First-principles data

Ta2CuO6 (space group #2)
functional: DFT (r2SCAN)
electron band mass: 6.90 m0

In3NaK2Cl6 (space group #12)
functional: hybrid DFT (HSE06)
calculated minimum direct band gap: 3.46 eV
calculated Eg (with SOC): 3.38 eV

Mo5WTa4 (space group #123)
functional: DFT (r2SCAN)
R at λ = 450 nm: 51 %
R at λ = 550 nm: 51 %
R at λ = 633 nm: 56 %
R at λ = 650 nm: 58 %

Au2AgSrGe (space group #44)
functional: DFT (r2SCAN)
ħω_p: 4.84 eV
root-mean-square Fermi velocity: 7.03 ×10⁵ m/s
ρ0λ product: 15.6 ×10⁻¹⁶ Ω m²
smallest intraband plasma frequency: 4.48 eV
highest plasma frequency ωp in any direction: 5.13 eV
resistivity × MFP along the best axis: 14.5 ×10⁻¹⁶ Ω m²